We ran DFT (LDA) on Rb2MgCl4 (space group I4/mmm) and found that its formation energy is -2.1 eV per atom.

We ran MACE-MPA-0 (machine-learned potential) on Ni2Ge2STe3 (space group R3m) (remark: doubtful: it relaxed to a cell whose proportions differ from the given one's by over 8%) and found that its formation energy is -0.1 eV per atom.

When Cs₂Mg₄Se₃S (space group No. 38) is calculated with DFT (PBEsol), the formation energy is -1.0 eV per atom.

When Cu₂In₂S₃Te (space group No. 5) is calculated with DFT (r2SCAN), the formation energy is -0.6 eV per atom.

We ran MACE-MPA-0 (machine-learned potential) on TaRuFe₄ (space group No. 216) and found that its formation energy is -0.1 eV per atom.

When CaGeF₆ (space group No. 148) is calculated with vdW-DF2, the formation energy is -3.2 eV per atom.

When Cs₃HF₂ (space group No. 164) is calculated with LAK (remark: doubtful: it includes the strain energy of another functional's geometry), the formation energy is -2.1 eV per atom.

When Pb₄CdSTe₄ (space group No. 160) is calculated with r2SCAN+rVV10, the formation energy is -0.5 eV per atom.

When TiPt₂S₂Se₄ (space group No. 8) is calculated with BEEF-vdW, the formation energy is -0.6 eV per atom.

When CaMoSe₄ (space group No. 88) is calculated with MS2 (remark: doubtful: it includes the strain energy of another functional's geometry), the formation energy is -0.7 eV per atom.

We ran PET-OMAD-S (machine-learned potential) on Ga₂Se₂Te (space group No. 71) and found that its formation energy is -0.3 eV per atom.

When SnGe₉ (space group No. 8) is calculated with DFT (r2SCAN), the formation energy is 0.0 eV per atom.

We ran DFT (PBEsol) on In₂GeO (space group No. 166) and found that its formation energy is -0.5 eV per atom.

We ran DFT (PBEsol) on CsRbK₂ZnAs₂ (space group No. 160) and found that its formation energy is -0.4 eV per atom.

We ran hybrid DFT (HSE06) on Mg₃Sc₂Ru (space group No. 123) and found that its formation energy is -0.4 eV per atom.

We ran r2SCAN-L on ScAgCd2 (space group Fm-3m) and found that its formation energy is -0.2 eV per atom.

When Al₄Se₃S₂ (space group No. 12) is calculated with DFT (LDA), the formation energy is -0.8 eV per atom.

When W₂RuCu (space group No. 65) is calculated with PET-OMAD-S (machine-learned potential), the formation energy is 0.2 eV per atom.

When SrCu₂O₄ (space group No. 88) is calculated with DFT (LDA) (remark: doubtful: it includes the strain energy of another functional's geometry), the formation energy is -1.6 eV per atom.

We ran DFT (r2SCAN) on CsAuS (space group No. 63) and found that its formation energy is -0.9 eV per atom.

We ran MS2 on YHfPt4Zn2 (space group P-6m2) (remark: doubtful: it includes the strain energy of another functional's geometry) and found that its formation energy is -0.9 eV per atom.

We ran PET-MAD-S 1.6 (machine-learned potential) on In₅Sb₃Se₃ (space group No. 25) and found that its formation energy is -0.4 eV per atom.

We ran rVV10 on CaPb₂I₆ (space group No. 12) and found that its formation energy is -1.3 eV per atom.

When Ba₃SrHf₂Se₄S₄ (space group No. 1) is calculated with DFT (PBEsol), the formation energy is -1.8 eV per atom.

We ran SCAN on MgPbSe₂ (space group No. 164) and found that its formation energy is -0.9 eV per atom.

We ran DFT (LDA) on MgV₂S₆ (space group No. 12) (remark: doubtful: it includes the strain energy of another functional's geometry) and found that its formation energy is -0.8 eV per atom.

We ran DFT (r2SCAN) on SnSbSe (space group No. 31) and found that its formation energy is -0.1 eV per atom.

We ran DFT (PBEsol) on Zn₄STe₃ (space group No. 160) and found that its formation energy is -0.5 eV per atom.

When KRbSe (space group No. 216) is calculated with DFT (r2SCAN), the formation energy is -1.3 eV per atom.

We ran PET-OMAD-S (machine-learned potential) on PbS₂ (lead disulfide) (space group No. 140) and found that its formation energy is -0.3 eV per atom.

When MgZn₄S₅ (space group No. 119) is calculated with DFT (r2SCAN), the formation energy is -1.1 eV per atom.

When MgIn2TiO6 (space group R3) is calculated with RPA@r2SCAN, the formation energy is -2.5 eV per atom.